Calculated properties

compound, space group, system, method, remark, result, lab value
BiSbBr6, "C2, monoclinic", -, MS2, doubtful: it includes the strain energy of another functional's geometry, formation energy -0.8 eV per atom, -
P, -, "substitutional Ge atom (Ge_{P}) in a sheet, substituted fraction x = 1/32", LDA, -, ionization potential 5.8 eV, -
Y2LaS3, "Immm, orthorhombic", -, GGA-PBE, -, theoretical band gap 0.0 eV, -
B3 AlAs(110) slab, -, 10.1 Å thick film, HSE06@PBE, -, ionization potential 5.7 eV, AlAs (F-43m): ionisation energy = 6 eV
Rh3Pt5, "I4/mmm, tetragonal", "neutral Pt vacancy (V_{Pt}) (next to 8 Pt and 4 Rh), -0.5% biaxial (001) strain, 32-atom supercell, Rh-rich conditions", r²SCAN, -, formation energy 0.8 eV, -
CrB-type SrSi(001) slab, "Cmcm, orthorhombic", 12.2 Å thick film, GGA-PBE, -, mean distance to the nearest neighbour 2.834 Å; distance between the film's outermost nuclei 10.72 Å; shortest distance between two atoms 2.396 Å, -
Sb2Te3, R-3m, "sheet, 2 layers", revPBE+D3(BJ), -, ionization potential 4.6 eV, -
Al4GaP2Sb3, "R3m, rhombohedral", -, SevenNet-l3i5 (machine-learned potential), -, volume 26 Å³ per atom, -
BiCuOTe(100) slab, "P4/nmm, tetragonal", 6.1 Å thick film, GGA-PBE, -, surface energy 0.3 J/m², -
WTaN2(11-20) slab, "P3m1, trigonal", 4.5 Å thick film, LDA, -, density of states within about 0.2 eV of the Fermi level 0.362 states/eV per atom, -
NiAl, -, "film with its surfaces parallel to the (110) planes, around 10 angstroms thick, outermost aluminum swapped out for tin", GGA-PBE, -, mean distance to the nearest neighbour 2.481 Å; height between the outermost atoms 9.190 Å; distance from a replaced site to the nearest atom of the rest of the film 2.588 Å, -
Ta2O5, "Cmmm, orthorhombic", -, PBE0@PBE, -, theoretical widest gap near the Fermi level 4.609 eV; theoretical gap between filled and empty levels 4.609 eV, Ta2O5 (phase not stated): band gap = 4.0 eV (approximate)
rutile VO2(100) slab, "P42/mnm, tetragonal", 9.1 Å thick film, PET-OMat-S (machine-learned potential), -, surface energy 1.0 J/m², -
ordered HfSe0.5Te1.5, "P3m1, trigonal", "Bi substituting for Te (Bi_{Te}) (site 3 of 3), substituted fraction x = 1/12", PET-MAD-S 1.6 (machine-learned potential), doubtful: it includes the strain energy of another functional's geometry, substitution energy 1.5 eV, -
glaserite-type NaK3Se2O8, "P-3m1, trigonal", "Te substituting for Se (Te_{Se}), substituted fraction x = 1/6", r²SCAN, -, theoretical widest gap near the Fermi level 4.080 eV; theoretical gap between filled and empty levels 4.080 eV, -
wurtzite GaP, "P63mc, hexagonal", "Ge substituting for P (Ge_{P}), substituted fraction x = 1/18", PBE+D3(BJ), doubtful, net spin moment of the cell 0.176 μB; largest spin moment on one atom 0.013 μB, -
ordered AlP0.5As0.5(11-20) slab, "P3m1, trigonal", 11.9 Å thick film, r²SCAN, -, electron affinity 3.8 eV, -
SrGeMoO6(11-20) slab, "P312, trigonal", 10.3 Å thick film, GGA-PBE, -, electron affinity 4.9 eV, -
TiHf3CN3, "R3m, rhombohedral", "B substituting for N (B_{N}) (site 1 of 3), doped with 16.7% boron", GGA-PBE, -, density of states within about 0.4 eV of the Fermi level 0.309 states/eV per atom, -
orthorhombic perovskite TiBaO3, -, "neutral Ti vacancy (V_{Ti}), relative to the pure elements, supercell of 30 atoms", SevenNet-0 (machine-learned potential), -, formation energy 13.4 eV, -
beta-Ga2Se3(010) slab, -, 5.8 Å thick film, HSE06@PBE, -, ionization potential 6.1 eV, -
Sn3S2Se4, C2/m, "sheet, 1 layer", PBE+D3(BJ), -, mean distance to the nearest neighbour 2.647 Å; height between the outermost atoms 3.277 Å; lattice constant a 3.769 Å; lattice constant b 19.53 Å, -
AlKTe2(101) slab, "I4/mcm, tetragonal", 8.0 Å thick film, PBE+D3, doubtful: it includes the strain energy of another functional's geometry, surface energy 0.5 J/m², -
MgBi2TiO6, R-3, "(11-20) surface, 11.3 Å film", LAK, -, theoretical smallest direct gap 2.670 eV, -